{"compound": "NiSi2 (nickel disilicide)", "space_group": "No. 225", "system": "fluorite lattice, pulled along [100], free to deform laterally and in shear", "method": "DFT (r2SCAN)", "remark": "past the first instability in r2SCAN", "distance between the Si-Si neighbours that the load stretches most (at 55% tensile strain) [Å]": 4.172, "distance between the Si-Si neighbours that the load stretches most (at 57.5% tensile strain) [Å]": 4.240, "distance between the Si-Si neighbours that the load stretches most (at 60% tensile strain) [Å]": 4.307, "distance between the Si-Si neighbours that the load stretches most (at 62.5% tensile strain) [Å]": 4.374, "distance between the Si-Si neighbours that the load stretches most (at 65% tensile strain) [Å]": 4.442, "distance between the Si-Si neighbours that the load stretches most (at 67.5% tensile strain) [Å]": 4.509}